At the HSE06 level, Cs6NbP4 (P6_3mc) shows a calculated band gap of 0.21 eV. At the r²SCAN level, RuAgAs (P4/nmm) shows an unscreened plasma energy of the conduction electrons of 2.86 eV, an unscreened plasma energy (minimum over polarisation directions) of 1.84 eV, a lowest bulk plasmon energy of 17.67 eV, a solar absorptivity of the opaque material of 52 %, a daylight transmittance of a 10 nm film of 18 % and an energy width ΔE of the hyperbolic window of 0.00 eV. At the r²SCAN level, RaRh2O6 (P-31m) shows a magnetic moment per atom of 0.00 Bohr magnetons per atom. At the r2SCAN+U shifted to the HSE06 gap level, GaVO3 (P6_3/mmc) shows a direct absorption onset at α = 1 μm⁻¹ of 3.15 eV, a calculated optical absorption onset relative to Eg of 0.30 eV, a direct absorption onset at α = 10 μm⁻¹ of 5.13 eV, a 589 nm absorption coefficient due to k-conserving transitions of 0.00 per μm and a theoretical maximum power conversion efficiency of a 0.5 μm thick solar cell from direct absorption of 3.4 %. At the r²SCAN level, Cs3NbF6 (P-1) shows a formation energy from the elements of -3.03 eV/atom. According to HSE06, MgGa6Al2 (C2/c) has a calculated band gap of 0.00 eV. According to r2SCAN+U, CaTiSn(PO4)3 (R3c) has an electron effective mass m* of 0.58 m0. According to r2SCAN+U, Na4LiVCl8 (Cmmm) has a VB effective density of states at 300 K of 6.1e+20 per cm³, an energy offset ΔE to the next same-spin valence band of 0.00 eV and an absolute VBM↑–VBM↓ separation of 0.82 eV. At the HSE06 level, CoMn(PO4)2 (P2_1/m) shows a largest sphere-integrated Mn moment magnitude of 3.27 μ_B and a largest sphere-integrated Co moment magnitude of 3.11 μ_B. At the r2SCAN+rVV10 shifted to the HSE06 gap level, C8H7CoN3OS2 (P-1) shows a n∞ of 1.83, a high-frequency dielectric constant ε∞ of 3.34, a 589 nm refractive index of 1.88, a static electronic birefringence of 0.325, a birefringence Δn at 589 nm of 0.363 and an Abbe value of 23. According to r²SCAN, Sr2Ca6Ni (Fm-3m) has a volume-specific absorption cross-section σ_abs/V of a small sphere in H₂O (400–700 nm) of 62 μm²/μm³ and a volume-specific absorption cross-section σ_abs/V of a small sphere in H₂O (700–1350 nm) of 7.5 μm²/μm³. At the r²SCAN level, Hf3Cu4Sn2 (P-62m) shows a volume-specific absorption cross-section σ_abs/V of a small sphere in H₂O (400–700 nm) of 13 μm²/μm³ and a volume-specific absorption cross-section σ_abs/V of a small sphere in H₂O (700–1350 nm) of 4.4 μm²/μm³. At the HSE06 level, SrTiGeO5 (P2_1/c) shows a calculated lowest direct bandgap of 4.71 eV and a calculated band gap with SOC of 4.58 eV. According to r2SCAN+rVV10, TeOF2 (P2_1) has an average Te Bader charge of 2.66 e, an average O Bader charge of -1.19 e and an average F Bader charge of -0.74 e. According to r²SCAN, PbPuF6 (R-3m) has a magnetic moment per atom of 0.50 Bohr magnetons per atom. At the r²SCAN level, Cu2Au5Ga (I4/mmm) shows a bare plasma frequency ωpl of 6.69 eV, an RMS Fermi velocity of 9.55 ×10⁵ m/s, a ρλ of 11.1 ×10⁻¹⁶ Ω m², a lowest plasma frequency ωp of 6.53 eV, a maximum plasma frequency of 6.99 eV and a best-axis ρλ of 10.3 ×10⁻¹⁶ Ω m². According to r²SCAN, hexagonal Rb2GeF6 (P6_3mc) has an energy separation ΔE to the next valence band of 0.00 eV. At the r²SCAN level, Hf2Co3Si4 (Cmce) shows a volume of 13.0 A^3/atom. According to r²SCAN, Sc3Au2Zn9 (Immm) has a product of resistivity and electron mean free path along the least favourable axis of 17.4 ×10⁻¹⁶ Ω m². According to r²SCAN, Ti3Pd5 (Ibam) has a formation energy from the elements of -0.63 eV/atom. At the r²SCAN level, ZrIrPdSn (F-43m) shows a Zr 4d partial density of states at the Fermi level per eV per Zr atom of 0.77, an Ir 5d partial density of states at the Fermi level per eV per Ir atom of 0.58, a Pd 4d partial density of states at the Fermi level per eV per Pd atom of 0.48, a Sn 5s partial density of states at the Fermi level per eV per Sn atom of 0.042 and a Sn 5p partial density of states at the Fermi level per eV per Sn atom of 0.45. According to r²SCAN, Sr2NiH4 (Pmmn) has an average Sr Bader charge of 1.43 e, an average Ni Bader charge of -0.44 e and an average H Bader charge of -0.60 e. At the r²SCAN level, TlAlP4O12 (C2/m) shows a calculated lowest direct bandgap of 5.82 eV and a calculated band gap with SOC of 5.47 eV. According to r2SCAN+rVV10, Eu3SnI8 (R-3m) has a magnetic moment per atom of 1.75 Bohr magnetons per atom. At the r2SCAN+rVV10 level, SrTiSb2 (R-3m) shows a bulk modulus B of 58 GPa. According to r2SCAN+rVV10, C24H16Cl2CuN2O4 (P-1) has a conduction-band effective mass at 15° to the b direction of 0.81 m0 and a mn* at 15° to the bc-plane normal of 2.7 m0. At the r²SCAN level, Eu3Cu8Sn4 (P6_3mc) shows a bare plasma frequency ωpl of 1.26 eV, an RMS Fermi velocity of 1.51 ×10⁵ m/s, a ρλ of 51.7 ×10⁻¹⁶ Ω m², a lowest plasma frequency ωp of 1.14 eV, a maximum plasma frequency of 1.31 eV and a best-axis ρλ of 48.8 ×10⁻¹⁶ Ω m². According to r²SCAN, MgRh6SiP3 (P-6m2) has a Vzz at the Mg nucleus of -0.02 ×10²¹ V/m², a Vzz at the Si nucleus of 0.14 ×10²¹ V/m², an EFG asymmetry (Si) of 0.00, a Vzz at the P nucleus of -3.37 ×10²¹ V/m² and an EFG asymmetry (P) of 0.80. At the r²SCAN level, ZrAu2 (P6/mmm) shows a formation energy from the elements of -0.57 eV/atom. According to r²SCAN, Ca2Cd2As3 (C2/m) has an average Bader volume of Ca of 14.5 Å3, an average Bader volume of Cd of 21.4 Å3 and an average Bader volume of As of 32.6 Å3. According to r²SCAN, Ti3Ir2Au3 (P-62m) has a formation energy from the elements of -0.66 eV/atom. According to r2SCAN+rVV10, C18H12CuN2O2 (P2_1/c) has an average Bader volume of N of 11.9 Å3, an average Bader volume of H of 6.5 Å3, an average Bader volume of Cu of 11.5 Å3, an average Bader volume of C of 10.1 Å3 and an average Bader volume of O of 14.9 Å3.